First-principles data

crystal	symmetry	system	functional	result	experiment
rhombohedral KNbO3	R3m	at 2 GPa	MACE-MPA-0 (machine-learned potential)	shear modulus (Hill average) 35.86 GPa; Young's modulus (Hill average) 97.02 GPa; elastic constant C11 196.6 GPa; elastic constant C12 78.97 GPa; elastic constant C13 57.82 GPa; elastic constant C33 205.1 GPa	-
Nb2RuPt	P4/mmm	-	MACE-MPA-0 (machine-learned potential)	shear modulus (Hill average) 63.68 GPa; Young's modulus (Hill average) 172.4 GPa; elastic constant C11 283.4 GPa; elastic constant C12 122.6 GPa; elastic constant C13 163.1 GPa; elastic constant C33 321.4 GPa	-
Ba2NbO6Zr	P4/mmm	-	MACE-MPA-0 (machine-learned potential)	shear modulus (Hill average) 76.98 GPa; Young's modulus (Hill average) 197.5 GPa; elastic constant C11 284.8 GPa; elastic constant C12 84.88 GPa; elastic constant C13 86.01 GPa; elastic constant C33 279.1 GPa	-
GaN2Y	P4/mmm	P = 3 GPa	LDA	shear modulus (Hill average) 116.8 GPa; Young's modulus (Hill average) 291.4 GPa; elastic constant C11 362.8 GPa; elastic constant C12 89.99 GPa; elastic constant C13 118.4 GPa; elastic constant C33 346.7 GPa	-
Li8GeO6	R-3	-	rigid-ion Morse (force field)	shear modulus (Hill average) 41.32 GPa; Young's modulus (Hill average) 113.1 GPa; elastic constant C11 187.8 GPa; elastic constant C12 130.0 GPa; elastic constant C13 96.93 GPa; elastic constant C33 272.2 GPa	-
zirconium	Fm-3m	-	CHGNet 0.3.0 (machine-learned potential)	shear modulus (Hill average) 8.43 GPa; Young's modulus (Hill average) 24.58 GPa; energy relative to the P6/mmm structure -26.05 meV/atom; Poisson's ratio (Hill average) 0.457; longitudinal speed of sound in a polycrystal 4.067 km/s; transverse speed of sound in a polycrystal 1.142 km/s	Zr (P63/mmc): Young's modulus = 94 GPa (293 K, annealed), transverse speed of sound = 2.25 km/s (polycrystal, 293 K); Zr (hcp, P63/mmc): shear modulus = 34.5 GPa, longitudinal speed of sound = 4.692 km/s (polycrystal, 97.6% purity, textured); Zr (α, P63/mmc): Poisson's ratio = 0.35
B3GaP4	P-43m	-	GFN1-xTB (tight binding)	shear modulus (Hill average) 78.69 GPa; Young's modulus (Hill average) 194.8 GPa; elastic constant C11 210.2 GPa; elastic constant C12 80.68 GPa; elastic constant C44 89.61 GPa; Poisson's ratio (Hill average) 0.238	-
TaW6	I4/mmm	-	PET-MAD-S 1.6 (machine-learned potential)	shear modulus (Hill average) 114.2 GPa; Young's modulus (Hill average) 291.9 GPa; elastic constant C11 377.2 GPa; elastic constant C12 140.6 GPa; elastic constant C13 144.6 GPa; elastic constant C33 359.2 GPa	-
ordered ZnS0.8Se0.2	R3m	-	PET-OMat-S (machine-learned potential)	shear modulus (Hill average) 32.53 GPa; Young's modulus (Hill average) 83.91 GPa; elastic constant C11 113.1 GPa; elastic constant C12 48.52 GPa; elastic constant C13 36.64 GPa; elastic constant C33 129.0 GPa	-
C4Hf3PSc2	R3m	-	MACE-MPA-0 (machine-learned potential)	shear modulus (Hill average) 116.8 GPa; Young's modulus (Hill average) 288.7 GPa; elastic constant C11 341.8 GPa; elastic constant C12 103.7 GPa; elastic constant C13 111.7 GPa; elastic constant C33 302.7 GPa	-
SrCaZr2O6	Cmmm	-	rigid-ion Morse (force field)	shear modulus (Hill average) 98.66 GPa; Young's modulus (Hill average) 247.9 GPa; Poisson's ratio (Hill average) 0.257; longitudinal speed of sound in a polycrystal 7.835 km/s; transverse speed of sound in a polycrystal 4.483 km/s; elastic Debye temperature 619.2 K	-
Sc2GeSiO7	Cm	-	SevenNet-0+D3(BJ) (machine-learned potential)	shear modulus (Hill average) 56.32 GPa; Young's modulus (Hill average) 149.0 GPa; Poisson's ratio (Hill average) 0.323; longitudinal speed of sound in a polycrystal 7.550 km/s; transverse speed of sound in a polycrystal 3.863 km/s; elastic Debye temperature 561.1 K	-